DFT results

DFT-PBEsol gives hexagonal Cu₃S₂Se (space group P-6m2) ((0001)-plane biaxial strain: -1.5%) a density of states within about 0.4 eV of the Fermi level of 0.288 states/eV per atom, an energy relative to the unstrained cell of 5.808 meV/atom and a mean in-plane stress, positive in tension of -3.545 GPa.